Simulation summary

With r2SCAN, we obtain for Ni substituting for W in D019 WIr3 [P63/mmc] (1 in 6) an average DOS within approximately ±0.4 eV of the Fermi level of 0.549 states/eV per atom, a spin polarisation in the vicinity of the Fermi level of -10.36 %, a net spin magnetic moment per cell of 1.925 Bohr magnetons and a largest single-site spin moment (m_max) of 1.121 Bohr magnetons.

Calculations on a neutral La self-interstitial in monoclinic La3Ru2Sn7 [P2/m, No. 10] (24 atoms per supercell) with PBEsol yield an average DOS within approximately ±0.4 eV of the Fermi level of 0.568 states/eV per atom.

With N12, we obtain for Ir substituting for Rh in RhSn2 [I4/mcm] (1 in 8) an average DOS within approximately ±0.4 eV of the Fermi level of 0.377 states/eV per atom.

Calculations on a neutral vacant Ga site (5-fold site) in monoclinic Ca3Ga9Pt2 [C2/m, No. 12] (28 atoms per supercell) with r2SCAN yield an average DOS within approximately ±0.4 eV of the Fermi level of 0.322 states/eV per atom.

With PBEsol, we obtain for a Ru substitutional on Rh in tetragonal Pd2Rh [I4/mmm, No. 139] (1/9 substitution) an average DOS within approximately ±0.4 eV of the Fermi level of 1.643 states/eV per atom, a spin polarisation in the vicinity of the Fermi level of -0.94 % and a largest single-site spin moment (m_max) of 0.742 Bohr magnetons.

With PBEsol, we obtain for monoclinic Cu2InPd8 [C2/m, No. 12] an average DOS within approximately ±0.4 eV of the Fermi level of 0.963 states/eV per atom.

Calculations on MnFeSi2 [Fm-3m] with r²SCAN-L yield an average DOS within approximately ±0.4 eV of the Fermi level of 0.756 states/eV per atom.

With r²SCAN+D3(BJ), we obtain for an As substitutional on Se (site 4 of 7) in trigonal Mo3Se7TeV [P3m1, No. 156] (1/21 substitution) an average DOS within approximately ±0.4 eV of the Fermi level of 0.199 states/eV per atom, a spin polarisation in the vicinity of the Fermi level of 18.56 %, a net spin magnetic moment per cell of 2.589 Bohr magnetons and a largest single-site spin moment (m_max) of 1.007 Bohr magnetons.

Calculations on In substituting for Al (site 3 of 5) in TiAl3 [I4/mmm] (4.17% In) with PBEsol yield an average DOS within approximately ±0.4 eV of the Fermi level of 0.394 states/eV per atom.

Calculations on Mg substituting for Co in Co2ZrSi2 [I4/mmm] (1 in 10) with LDA yield an average DOS within approximately ±0.4 eV of the Fermi level of 0.609 states/eV per atom.

With HSE06, we obtain for a neutral vacant Sb site in monoclinic Au3Sb2 [P21/c, No. 14] (30 atoms per supercell) an average DOS within approximately ±0.4 eV of the Fermi level of 0.322 states/eV per atom.

With rVV10, we obtain for monoclinic S5TaTeZr2 [Cm, No. 8] an average DOS within approximately ±0.4 eV of the Fermi level of 0.430 states/eV per atom, a shear modulus (VRH average) of 20.82 GPa, an aggregate Young's modulus Y (VRH) of 51.98 GPa, a highest Γ-point phonon frequency of the simulation cell of 330.6 cm^-1 and a Poisson's ratio (Hill) of 0.248.

Calculations on a neutral Bi-on-Sb antisite defect (site 1 of 2) in triclinic As2BiSb3Y6 [P-1, No. 2] (36 atoms per supercell) with HSE06 yield an average DOS within approximately ±0.4 eV of the Fermi level of 0.096 states/eV per atom.

With HSE06, we obtain for orthorhombic La4PtSeTe2 [Imma, No. 74] an average DOS within approximately ±0.4 eV of the Fermi level of 0.548 states/eV per atom.

Calculations on a neutral Sn-on-Si antisite (site 4 of 6) in Sn2Si6C7Ge [Cm] (32-atom cell) with HSE06 yield an average DOS within approximately ±0.4 eV of the Fermi level of 0.038 states/eV per atom.

With LDA, we obtain for a Li substitutional on Pt in tetragonal AlCuPt2 [P4/mmm, No. 123] (1/16 substitution) an average DOS within approximately ±0.4 eV of the Fermi level of 0.215 states/eV per atom.

Calculations on SrCaPd2P2 [Pmm2] with r²SCAN+SOC yield an average DOS within approximately ±0.4 eV of the Fermi level of 0.423 states/eV per atom.

Calculations on V substituting for Ti in L12 TiPd3 [Pm-3m] (1 in 8) with r2SCAN (remark: doubtful) yield an average DOS within approximately ±0.4 eV of the Fermi level of 0.327 states/eV per atom and a net spin magnetic moment per cell of 2.02 Bohr magnetons.

With optPBE-vdW, we obtain for an Au substitutional on Ru in marcasite-type N2Ru (1/8 substitution) an average DOS within approximately ±0.4 eV of the Fermi level of 0.413 states/eV per atom.

With PBEsol, we obtain for tetragonal Fe4Si2Tm [P42/mnm, No. 136] an average DOS within approximately ±0.4 eV of the Fermi level of 1.693 states/eV per atom, a spin polarisation in the vicinity of the Fermi level of -53.70 % and a largest single-site spin moment (m_max) of 1.453 Bohr magnetons.

With HSEsol, we obtain for Ge substituting for Si (9-fold site) in Zr5Si3 [Fmmm] (1 in 12) an average DOS within approximately ±0.4 eV of the Fermi level of 0.677 states/eV per atom.

Calculations on a Sn substitutional on Pd in cubic InPd [Pm-3m, No. 221] (1/16 substitution) with HISS yield an average DOS within approximately ±0.4 eV of the Fermi level of 0.245 states/eV per atom.

With HISS, we obtain for an Ag substitutional on Cu in rhombohedral Ba2CuPPd6 [R-3m, No. 166] (1/4 substitution) an average DOS within approximately ±0.4 eV of the Fermi level of 0.219 states/eV per atom.

Calculations on a neutral Cu-on-Nb antisite defect in tetragonal CuMoNb2 [P4/mmm, No. 123] (32 atoms per supercell) with r²SCAN+D3(BJ)-ATM yield an average DOS within approximately ±0.4 eV of the Fermi level of 0.729 states/eV per atom.